TiIrZn₂ (No. 59); r2SCAN; calculated density: 10.81 g/cm³; E_hull (compound itself excluded from the hull): 5 meV atom⁻¹; energy of cohesion: 4.22 eV atom⁻¹; D(EF): 0.40 per eV per atom
VZn₆ (No. 225); r²SCAN+rVV10; calculated density: 6.86 g/cm³; E_hull (compound itself excluded from the hull): 58 meV atom⁻¹; energy of cohesion: 2.15 eV atom⁻¹; D(EF): 0.45 per eV per atom
CeZr₆O₁₄ (No. 25); r²SCAN+rVV10; calculated density: 6.27 g/cm³; E_hull (compound itself excluded from the hull): 39 meV atom⁻¹; energy of cohesion: 7.57 eV atom⁻¹
TiNbSn (Cmcm); r2SCAN; calculated density: 7.69 g/cm³; E_hull (compound itself excluded from the hull): 11 meV atom⁻¹; energy of cohesion: 5.11 eV atom⁻¹; D(EF): 0.50 per eV per atom
Sr3CaAg4 (Pm); r2SCAN; calculated density: 5.02 g/cm³; E_hull (compound itself excluded from the hull): 6 meV atom⁻¹; energy of cohesion: 2.66 eV atom⁻¹; D(EF): 0.53 per eV per atom
Al₂₈BC₂₁ (No. 146); r2SCAN; calculated density: 3.01 g/cm³; energy of cohesion: 5.48 eV atom⁻¹; D(EF): 0.093 per eV per atom
Tl₅Hg₂I₄Br₅ (No. 140); r²SCAN+rVV10; calculated density: 7.02 g/cm³; E_hull (compound itself excluded from the hull): -3 meV atom⁻¹; energy of cohesion: 2.38 eV atom⁻¹
Rb₂Ca₂Si₂O₇ (No. 162); r²SCAN+rVV10; calculated density: 3.90 g/cm³; E_hull (compound itself excluded from the hull): 5 meV atom⁻¹; energy of cohesion: 5.73 eV atom⁻¹
CeB₄ (No. 127); r²SCAN+rVV10; calculated density: 5.83 g/cm³; E_hull (compound itself excluded from the hull): -94 meV atom⁻¹; energy of cohesion: 6.58 eV atom⁻¹; D(EF): 0.56 per eV per atom [expt.: density 5.74 g/cm³ (tetragonal, pycnometry)]
Sc₃Ir₅Si₂ (No. 127); r²SCAN+rVV10; calculated density: 12.31 g/cm³; E_hull (compound itself excluded from the hull): 21 meV atom⁻¹; energy of cohesion: 7.06 eV atom⁻¹; D(EF): 0.24 per eV per atom
Ba₂PtGa (No. 160); r²SCAN+rVV10; calculated density: 6.00 g/cm³; E_hull (compound itself excluded from the hull): 28 meV atom⁻¹; energy of cohesion: 4.08 eV atom⁻¹; D(EF): 0.80 per eV per atom
Mg₁₄FeSnSi₈O₃₂ (No. 2); r²SCAN+U; calculated density: 3.48 g/cm³; E_hull (compound itself excluded from the hull): 49 meV atom⁻¹
epsilon-FeSi (P213); r2SCAN; calculated density: 6.36 g/cm³; E_hull (compound itself excluded from the hull): -18 meV atom⁻¹; energy of cohesion: 4.94 eV atom⁻¹; D(EF): 0.33 per eV per atom [expt.: density 6.1 g/cm³]
arsenopyrite FeAsS; r2SCAN; calculated density: 6.34 g/cm³; E_hull (compound itself excluded from the hull): 4 meV atom⁻¹; energy of cohesion: 3.85 eV atom⁻¹ [expt.: density 6.21 g/cm³ (arsenopyrite, specific gravity, natural mineral)]
CaScGaO₄ (No. 160); r2SCAN; calculated density: 4.12 g/cm³; E_hull (compound itself excluded from the hull): 160 meV atom⁻¹; energy of cohesion: 5.82 eV atom⁻¹
Zr₆MnBi₂ (No. 189); r2SCAN; calculated density: 8.30 g/cm³; E_hull (compound itself excluded from the hull): -25 meV atom⁻¹; energy of cohesion: 5.00 eV atom⁻¹; D(EF): 0.55 per eV per atom
Bi2TiO5 (Cmc21); r2SCAN; calculated density: 7.31 g/cm³; E_hull (compound itself excluded from the hull): 14 meV atom⁻¹; energy of cohesion: 5.00 eV atom⁻¹
Mn3Fe2Si3 (P63/mcm); r2SCAN; calculated density: 6.15 g/cm³; E_hull (compound itself excluded from the hull): -14 meV atom⁻¹; energy of cohesion: 4.49 eV atom⁻¹; D(EF): 0.39 per eV per atom
Zr₇TaPd₁₆Ga₈ (No. 225); r2SCAN; calculated density: 9.76 g/cm³; E_hull (compound itself excluded from the hull): 67 meV atom⁻¹; energy of cohesion: 4.95 eV atom⁻¹; D(EF): 0.64 per eV per atom
Pt₁₅HfSe₁₆ (No. 42); r2SCAN; calculated density: 10.33 g/cm³; E_hull (compound itself excluded from the hull): 99 meV atom⁻¹; energy of cohesion: 4.54 eV atom⁻¹; D(EF): 0.24 per eV per atom
W15CoRu48 (Fmm2); r2SCAN; calculated density: 14.23 g/cm³; E_hull (compound itself excluded from the hull): 9 meV atom⁻¹; energy of cohesion: 6.70 eV atom⁻¹; D(EF): 0.93 per eV per atom
Ba₂₄Bi₁₅PaO₆₄ (No. 160); r2SCAN; calculated density: 6.59 g/cm³; E_hull (compound itself excluded from the hull): 115 meV atom⁻¹; energy of cohesion: 4.61 eV atom⁻¹
Mg₃Ag₄ (No. 139); r2SCAN; calculated density: 6.69 g/cm³; E_hull (compound itself excluded from the hull): 9 meV atom⁻¹; energy of cohesion: 2.55 eV atom⁻¹; D(EF): 0.27 per eV per atom
Ti₅₃CdC₂₇N₂₇ (No. 1); r2SCAN; calculated density: 5.23 g/cm³; E_hull (compound itself excluded from the hull): 49 meV atom⁻¹; energy of cohesion: 6.85 eV atom⁻¹; D(EF): 0.31 per eV per atom